DFT results

| Crystal | Symmetry | System | Theory | Remark | Result |
|---|---|---|---|---|---|
| the aqueous cleavage of the Si-O bond of Si(OSiH3)F2-OSiH3 (a cluster model of SiO2) by H3PO4 | - | 6 further explicit waters, etchant at 1 mol/L, associative path | ωB97M-V/C-PCM//B3LYP-D4 | this method missed its lab check | Gibbs energy change ΔG for forming the prereaction complex from the separated reactants at 25 °C 38.3 kJ/mol; G(TS1) − ΣG(isolated reactants) at 25 °C (Si–O bond formation and 2 H transfers) 64.4 kJ/mol; Gibbs energy change from the separated reactants to the first intermediate (adduct) at 25 °C 56.6 kJ/mol; G_rel of the 2nd TS (3 H transfers, T = 25 °C, zero at isolated reactants) 95.6 kJ/mol; G_rel of intermediate 2 (adduct, 25 °C, reference: reactants at infinite separation) 73.6 kJ/mol; ΔG(TS3, Si–O cleavage) vs. separated reactants at 25 °C 86.0 kJ/mol |
| NiCl2* → NiCl* + Cl* on Ni-precovered Al/Ni-terminated NiAl(110) (22.4 Ni/nm²) | - | 0.94 nm² cell | harmonic transition-state theory on RPBE//rev-vdW-DF2 | the surface itself rearranges; the layer rearranges into a higher form than its reference, and a lower one may exist; an adsorbed state may be short-lived; the saddle has no imaginary mode on a rigid slab; the program warned about an electronic state; the saddle is mainly another motion than the bond's breaking | log₁₀ of the forward rate constant k_f (s⁻¹) at 200 °C 4.6; log₁₀ of the forward rate constant k_f (s⁻¹) at 300 °C 6.0; log₁₀ of the forward rate constant k_f (s⁻¹) at 400 °C 6.9 |
| TaN | P-62m, no. 189 | Si diffusing by the vacancy mechanism, on Ta's site, paired with a vacancy of Ta, rich limits set by the pure elements or spontaneous vacancies, ignoring other compounds | RPBE on r2SCAN geometries | the same calculation in r2SCAN missed its lab check; may not be converged with the cell's size; diffusion in real samples may be far faster | activation energy of diffusion with equilibrium vacancies, Ta-rich 6.16 eV; activation energy of diffusion with equilibrium vacancies, N-rich 4.19 eV |
| gas-phase ligand-exchange TS for TiI4 + Ga(CH3)3 → Ti(CH3)I3 + Ga(CH3)2I | - | singlet path, step 1 of 2 | ωB97X-D3(BJ) | - | titanium–iodine distance for the bond that the reaction cleaves 2.56 angstrom; Mayer bond order of the reaction's scissile Ti–I bond 1.10; gallium–carbon distance for the bond that the reaction cleaves 2.01 angstrom; Mayer bond order of the reaction's scissile Ga–C bond 0.91; Ti-C bond distance (bond that forms during the reaction) 2.97 angstrom; Ti-C Mayer bond order (bond formed by the reaction) 0.16 |
| zinc-blende GaAs | F-43m | Be on Ga's site next to S on As's site, charge 0, atom: S with 1 Be at 2.29 Å and 3 Ga at 2.47 Å, part of the defect | r²SCAN | - | ground-state Bader charge of S -1.02 e |
| the aqueous cleavage of the Zr-O bond of ZrF3-OSi(OH)3 (a cluster model of a silicate of Zr) by F⁻ | - | 3 further explicit waters, etchant at 1 mol/L, a path on which the metal first binds the new group | ωB97M-V/SMD//B3LYP-D4 | this method missed its lab check; the change with temperature is unreliable; rough, as its top isn't a saddle; the metal has fewer neighbors than in many solids, so may react far more easily than its film; the metal may hold too few waters; ωB97M-V's barriers on metals are below measured ones; forms with a further bridge, which can be much lower, were left out | effective activation Gibbs energy at 80 °C (maximum rise above the lowest preceding minimum, reactants included) 52.7 kJ/mol; log10 k (Eyring, per bond, k in s⁻¹, 80 °C, 1 M etchant) 5.1 |
| hydroxylated rutile SnO2(110), with 4.7 terminal OH and 4.7 bridging OH per nm² | - | O atom (in HO2; bonded to O, and to Sn of the surface; accepting an H bond from O) of the adsorbed product of the step OH* + H2O2 → OOH* + H2O, coverage 0.78 per nm² | HSE06 ΔSCF on r2SCAN+rVV10 geometries | not checked against measurements; the product may have lower forms | O 1s XPS chemical shift vs. O bonded to both H and O in the free H2O2 molecule -3.52 eV |
| ordered Hf0.5Zr0.5O2 | Pc, no. 7 | Sc-vacancy pair (Sc_Hf–V_O), on the O site with 2 Hf + 2 Zr neighbours at a mean 2.19 Å, net spin 0 μB at charge -1 and 1 μB at charge -2 | HSE | the pair isn't bound at some charges; from an extrapolated curve; such values missed their lab check | Franck–Condon energy E_FC in final charge state -2, from the ground-state geometry of initial charge state -1 0.69 eV; Huang–Rhys factor in charge state -2, starting from the geometry of charge state -1 16 |